Task: estimate the r²SCAN+rVV10 with HSE06 band edges result for Li on Zn's site in CdZnSe2 (P-4m2) (in the growth that favours it most).
Answer: formation energy (E$_F$ = E$_g$/2) 0.14 eV

Q: What does r²SCAN with HSE06 band edges give for a $\mathrm{V_{O}}$ center in silver gold oxide AgAuO$_2$ (P2$_1$/c) (atomic chemical potentials pinned by the products of host decomposition)?
A: The formation energy (E$_F$ = E$_g$/2) is 1.30 eV.

Task: estimate the r²SCAN with HSE06 band edges result for a $\mathrm{Vac_{K}}$ center in K$_3$VO$_3$S (P2$_1$/m) (2e site at (0.72, 0.25, 0.22), most favorable growth conditions for the defect) (remark: further charges may be stable).
Answer: formation energy (E$_F$ = E$_g$/2) 0.57 eV

Q: What does r²SCAN with HSE06 band edges give for Cu vacancy in Cu2HgIn2S5 (Cm) (site 2a at 0.19 0 0.19, in the growth that favours it most)?
A: The formation energy (E$_F$ = E$_g$/2) is 0.37 eV.